DFT results

When amorphous Ru24W36N40 (melt-quenched) is calculated with DFT (PBEsol) (remark: a learned potential made the glass), the shortest distance from Ru to the nearest Ru is 2.52 Å, the shortest distance from Ru to the nearest W is 2.38 Å, the shortest distance from Ru to the nearest N is 1.91 Å, the shortest distance from W to the nearest W is 2.61 Å, the shortest distance from W to the nearest N is 1.84 Å and the shortest distance from N to the nearest N is 2.31 Å.